t-ZrO2 (space group P42/nmc) co-doped with 12.5% Al and 6.25% Ti on cation sites plus 3.12% compensating V_O per O site, unstressed, disorder represented by a single Zr26Al4Ti2O62 quasirandom cell | r2SCAN+rVV10 | volume per cation 33.14 Å^3
InGaZnO4 in P2/m, monoclinic, Au_Ga defect, no cation disorder, lowest-energy defect geometry at each charge | r²SCAN (remark: not checked against measurements) | relaxation volume in charge state -1 with the Fermi level at the valence band maximum 10.0 Å^3 | charge-state -1 relaxation volume, Fermi level pinned to the conduction band edge 6.8 Å^3
wurtzite AlN in P6_3mc, hexagonal, Pb_Al defect, defects of charge -1 at 1×10²⁰ cm⁻³, no scattering by free electrons or holes, mean over crystal directions | HSE06 (partly with r2SCAN force constants) + T-matrix and Boltzmann transport (remark: the same calculation in r2SCAN missed its lab check on dopants that give free carriers) | LTC at room temperature with the defect modelled solely by its mass difference ΔM 118 W m⁻¹ K⁻¹
Cu/Cu(111), single adatom at a B-type step with alternating Cu and W edge atoms | RPBE (remark: the same calculation in r2SCAN+rVV10 missed its lab check on metal adatoms; the adatom is partly embedded, or the surface buckles under it; the added element's arrangement is assumed) | adsorption energy at the step foot, relative to the free atom (negative = bound) -3.136 eV
gaseous TaF5, 10 Pa in N2 carrier gas at 100 Pa | unimolecular rate theory on ωB97M(2)//PBE0-D3(BJ) (remark: the same calculation in ωB97M-V missed its lab check on main-group rates; faster routes may be missing) | decadic logarithm of the maximum total rate coefficient for single-step unimolecular decomposition in s⁻¹ at 100 °C -64.9 | decadic logarithm of the maximum total rate coefficient for single-step unimolecular decomposition in s⁻¹ at 200 °C -45.9 | decadic logarithm of the maximum total rate coefficient for single-step unimolecular decomposition in s⁻¹ at 300 °C -34.7 | decadic logarithm of the maximum total rate coefficient for single-step unimolecular decomposition in s⁻¹ at 400 °C -26.9
Li adatom on a freestanding 1T-phase PtSe2 monolayer | HSE (remark: a hybrid suits the metal reservoir poorly; not checked against measurements) | formation energy of the neutral defect relative to bulk bcc Li -0.44 eV
gaseous C4H3O (SMILES [c]1ccoc1) | ωB97M-V//ωB97X-D3(BJ) (remark: not checked against measurements) | adiabatic ionization energy 8.87 eV
VSi2 in P6_222, hexagonal, randomly distributed Si vacancies, 18% of Si sites, equivalent to 12.2 per 100 total lattice sites | r2SCAN on PBEsol geometries (remark: the lattice partly rebuilt itself on relaxing; a cell changed shape, which a film might not allow) | approximate percentage of the projected density of states at EF on V atoms 91 % | approximate percentage of the projected density of states at EF on Si atoms 9 %
splitting of the Si–Si linkage in Si(SiH3)(OH)2-SiH3 (a molecular model of silicon) by the combined action of HF and H3O⁺ in water, reactants plus 3 explicit H2O, preformed etchant complex conc. 1 M, associative mechanism | ωB97M-V/SMD//B3LYP-D4 (remark: this method missed its lab check) | gas-phase electronic term ΔE‡_gas of the Gibbs energy of activation at 25 °C 119.2 kJ/mol | implicit solvation contribution to the free energy barrier at 25 °C -103.8 kJ/mol | vibrational zero-point term in the activation Gibbs energy at T = 25 °C 17.3 kJ/mol | thermal enthalpy component of the free energy barrier at 25 °C -1.3 kJ/mol | entropy correction (-TΔS) to the Gibbs activation energy at 25 °C 56.2 kJ/mol
hydroxylated monoclinic ZrO2(-111) surface (4.5 bridging OH/nm²), C atom (bonded to 3 H and Si; one of 3 alike) of intact adsorbed SiMe3(NMe2), 0.75 nm⁻² coverage | r2SCAN ΔSCF on r2SCAN+rVV10 geometries (remark: its lab check passed, but had no case like this; a bond of the surface opens) | C 1s binding energy (referenced to the vacuum level of the adsorbate-free surface, calibrated to one measured line) 289.19 eV
bare Cu2O (111) substrate, surface Cu atom (bonded to 2 O; 0.7 Å below the surface's top heavy atom; one of 12 alike) | r2SCAN ΔSCF on r2SCAN+rVV10 geometries (remark: its lab check passed, but had no case like this; another termination may be more stable; the surface is metastable, as it has a lower form; less sure, as electrons probably drifted into a level that the hole pulls down; less sure for a transition metal in a compound) | Cu 2p3/2 binding energy shift relative to the substrate peak 0.27 eV | final-state contribution to the Cu 2p3/2 core-level shift relative to the substrate peak 0.01 eV
amorphous In-Ga-Zn-O (In:Ga:Zn = 5:1:6), O atom (bonded to 2 In and 1 Zn; 3.96 Å from the defect) at interstitial H (charge -1; as a hydroxyl; nearest metals Zn at 2.3 Å, In at 2.6 Å, In at 2.8 Å, Zn at 2.9 Å and In at 2.9 Å) | r²SCAN (remark: such values missed their lab check; a learned potential made the glass; it may ionize in a larger cell; metals trap two of the electrons, and in HSE06 such forms are almost never as stable as charge +1) | C_Q (e²qQ/h) of ¹⁷O 3.13 MHz | quadrupolar asymmetry parameter ηQ 0.60
fluorinated monoclinic ZrO2(-111), with 18.0 F per nm², reaction Zr(C2H5)2* + 2 F* → Zr vacancy + ZrF2(C2H5)2(g) at a top Zr atom (originally bonded to already come out onto the surface, 6.4 Å from its site, and has 6 F), in a rebuilt form of the surface, 1.33 nm² cell | rev-vdW-DF2//r2SCAN+rVV10 (remark: not checked against measurements; the surface has many rebuilt forms, and lower ones may exist; the surface is metastable, as it has a lower form) | desorption energy of the volatile etch product 1.88 eV
Ti(CH3CH(CH3)O)3(NH3) adsorbed on N/Ti-terminated TiN(100) | rev-vdW-DF2 | Ti–N bond distance in the adsorbate 2.29 Å
CH2OH* → CH2* + OH* on Ir(211) | r2SCAN+rVV10//rev-vdW-DF2 (remark: not checked against measurements) | reaction energy for separately adsorbed reactants and products -0.94 eV
aqueous cleavage of the Ge-H bond of GeH(GeH3)2-H (a cluster model of germanium) by water (helped by NH3), direct reaction in 1 M etchant without forming an adduct, 3 extra explicit solvent waters | LC-ωPBE-D3(BJ)/SMD//B3LYP-D4 (remark: this method missed its lab check; ωB97M-V's barriers for Ge and SiGe are far above those from measured etch rates) | ΔG‡ at 25 °C (maximum rise in G from the reactants or any prior minimum) 147.0 kJ/mol | log10 k (Eyring, per bond, k in s⁻¹, 25 °C, 1 M etchant) -13.0